Computed values

C1 Lu2 O5 in Cmcm, no. 63 / r²SCAN / total magnetic moment per atom 0.00 μB/atom
Ag1 La1 O1 Te1 in P4/nmm, no. 129 / PBE / total magnetic moment per atom 0.00 μB/atom
InI (indium iodide) in Cmcm, no. 63 / PBEsol / total magnetic moment per atom 0.00 μB/atom
Cl1 Ga1 O1 in Pca2₁, no. 29 / HSE06+D3 / total magnetic moment per atom 0.00 μB/atom
KNi2As2 in I4/mmm / r2SCAN+rVV10 / total magnetic moment per atom 0.00 μB/atom
intermetallic SrMg₂Ag₃ in Cmmm, no. 65 / r²SCAN / total magnetic moment per atom 0.00 μB/atom
Li₂MgZrO₄ (lithium magnesium zirconium oxide) in Imm2, no. 44 / r²SCAN / total magnetic moment per atom 0.00 μB/atom
intermetallic HfAl₆ in Cmmm, no. 65 / r²SCAN / total magnetic moment per atom 0.00 μB/atom
NbVB4 in Immm / r²SCAN / total magnetic moment per atom 0.00 μB/atom
O1 Se3 Sn4 in Pmn2₁, no. 31 / r2SCAN+rVV10 / total magnetic moment per atom 0.00 μB/atom
La2ZnO2S2 in P42/nmc / r²SCAN / total magnetic moment per atom 0.00 μB/atom
I2 Nb1 S2 in C2/m, no. 12 / r2SCAN+D4 / total magnetic moment per atom 0.00 μB/atom